Simulation summary

r²SCAN run on Si, (C_i–Al_Si) defect complex (remark: Al_Si–C_i can rearrange into a lower defect) finished: trap level E_t − E_v (0/1-) = 0.58 eV
r²SCAN run on Sr3MoN4 (C2/c), (001) surface, ending in Sr over N finished: Δz of surface Sr (positive away from the slab center) = -0.14 Å
r²SCAN run on Ca3Zn3Al(100) surface (Cmcm, No. 63), Ca3Zn3Al-terminated, with Ca3Zn3Al beneath finished: work function φ = 3.37 eV
r²SCAN run on SrMg2P2(10-12) surface (P-3m1, No. 164), terminated by a half-occupied layer of Sr, with Mg beneath, from the bulk band edges finished: E_vac − E_CBM = 1.66 eV
r²SCAN run on ScSe0.733As0.267 (Fm-3m, No. 225), statistically disordered mixed crystal finished: ΔE_mix = -38.0 meV atom⁻¹, interaction parameter Ω = -0.389 eV per shared site, density = 4.99 g cm⁻³, (V − V_Vegard)/V_Vegard = 0.2 %
r²SCAN+rVV10 run on Ni2SnTe2 (P6_3/mmc, No. 194) finished: E_exf per unit area = 33.4 meV/Å², exfoliation energy = 86 meV atom⁻¹, N(E_F) of the monolayer = 0.47 per eV per atom, work function W of the 2D sheet = 5.13 eV, out-of-plane distance between a layer's outermost nuclei = 5.30 Å
r²SCAN with HSE06 band edges run on anatase TiO2 (I4_1/amd, No. 141), Zr_Ti, defect formation energy minimized over growth conditions (remark: further charges may be stable) finished: formation energy at the VBM for charge state 0 = 0.46 eV
r²SCAN run on stannite-type Ag2FeSnS4(001) surface, terminated by a half-occupied layer of Ag, with 2 S, pattern: 1 of 2 that end so beneath, from the bulk band edges finished: ionization energy = 4.80 eV
r²SCAN with HSE06 band edges run on Pb5Ti5O14 (P1, No. 1), Cl_O, Wyckoff position 1a at (0.42, 0.78, 0.89), chemical potentials most favourable to the defect (remark: further charges may be stable) finished: defect formation energy at mid-gap = 2.23 eV
r²SCAN+rVV10 with HSE06 band edges run on Cd3ZnTe4 (P-43m, No. 215), F_Te, defect formation energy minimized over growth conditions finished: formation energy at the VBM for charge state +1 = 0.57 eV, formation energy at the VBM for charge state 0 = 2.05 eV, formation energy at the VBM for charge state -1 = 2.73 eV, formation energy at the VBM for charge state -2 = 5.13 eV
r²SCAN with HSE06 band edges run on Ga3Al2P3S3 (Pmm2, No. 25), H_i finished: trap level E_t − E_v (1+/1-) = 1.80 eV, trap depth E_c − E_t (1+/1-) = 0.87 eV
r²SCAN with HSE06 band edges run on InN, v_In, chemical potential limit: equilibrium with host decomposition phases finished: formation energy at the VBM for charge state +2 = 3.63 eV, formation energy at the VBM for charge state +1 = 4.21 eV, formation energy at the VBM for charge state 0 = 4.88 eV
r²SCAN with HSE06 band edges run on MgBeO2 (Pna2_1, No. 33), Be_Mg finished: emission linewidth at 300 K for electron capture by the +1 charge state = 0.96 eV
PBE0 run on β-Ga2O3, (Ti_Ga–C_O) defect complex finished: trap level E_t − E_v (3+/1+) = 2.37 eV, trap level E_t − E_v (1+/1-) = 3.62 eV
r²SCAN with HSE06 band edges run on diamond (C), Na_i (remark: further charges may be stable) finished: trap level E_t − E_v (1+/0) = 3.81 eV, trap depth E_c − E_t (1+/0) = 1.50 eV
RPA+ on r²SCAN's orbitals run on GeO2, migration of the fluorine interstitial, rutile, +1 charge state (remark: this method missed its lab check) finished: migration energy along the [1 -1 0] direction = 1.73 eV
r²SCAN run on GaAl2C(10-11) surface (P6_3/mmc, No. 194), Ga-terminated, with Al and C beneath and, on the other side, Al-terminated, with C beneath finished: average surface energy = 1.22 J/m2, mean tensile surface stress τ (in-plane average) = 1.0 N/m
RPA+ on r²SCAN's orbitals run on AlN, migration of the ruthenium interstitial, +2 charge state (remark: this method missed its lab check) finished: (0 0 1) in-plane migration barrier = 3.39 eV
r²SCAN run on V2Si(001) surface (Pnma, No. 62), V-terminated, with Si beneath finished: isotropic surface stress f (tensile positive) = 0.5 N/m
r²SCAN run on L21 Au2HfIn(110) surface, Au2HfIn-terminated, with Au2HfIn beneath finished: surface energy per unit area = 1.12 J/m2
r²SCAN with HSE06 band edges run on Ba3Nb2O2(PO4)4 (P-1, No. 2), Ba_i (remark: further charges may be stable) finished: unpaired electron count at charge +2 = 0.00, unpaired electron count at charge +1 = 1
r²SCAN with HSE06 band edges run on Li3BO3 (P2_1/c, No. 14) (remark: only lower bounds) finished: p-type Fermi-level pinning energy relative to the valence band maximum = 1.10 eV, n-type doping limit below the CBM = 1.67 eV
HSE run on Y2MnS4 (Cmc21), (130) surface, ending in S over Y and S, from the bulk band edges finished: E_vac − E_CBM = 3.37 eV
r²SCAN run on Fe6AlSi(100) surface (P4/mmm, No. 123), terminated by 4 Fe, with Fe2AlSi beneath and, on the other side, Fe2AlSi-terminated, with 4 Fe beneath finished: average surface energy = 2.36 J/m2, mean tensile surface stress τ (in-plane average) = 2.7 N/m
HSE run on YSc5N6(111) surface (C2/m, No. 12), Sc2N2-terminated, with YScN2 beneath, from the bulk band edges finished: E_vac − E_CBM = 2.95 eV
r²SCAN run on Ca2ScTaN4(111) surface (P2/m, No. 10), terminated by 2 N, with Ca2ScTa beneath, from the bulk band edges finished: ionization energy = 3.27 eV
r²SCAN run on τ-boride Ni20AlB14(100) surface, B-terminated, with 4 B beneath finished: Δz of surface B (positive away from the slab center) = -0.51 Å
r²SCAN run on melilite-type Y2Be2GeO7(101) surface, terminated by BeO (out of BeO2), with O (out of BeO2) and YO beneath, from the bulk band edges finished: ionization energy = 7.44 eV
r²SCAN with HSE06 band edges run on LiNbO3-type ZnGeO3 (R3c, No. 161), v_Zn, defect formation energy minimized over growth conditions finished: defect formation energy at mid-gap = 2.61 eV
r²SCAN run on LaScGa2Al2(0001) surface (P-3m1, No. 164), La-terminated, with GaAl beneath finished: work function φ = 2.83 eV
HSE run on wurtzite ZnO (P63mc), Ag on Zn's site finished: total magnetic moment in charge state +1 = 2 Bohr magnetons, total magnetic moment in charge state 0 = 1 Bohr magnetons, total magnetic moment in charge state -1 = 0 Bohr magnetons
r²SCAN+rVV10 run on DySb(111) surface (Fm-3m, No. 225), terminated by a half-occupied layer of Dy, with Sb beneath finished: isotropic surface stress f (tensile positive) = -0.6 N/m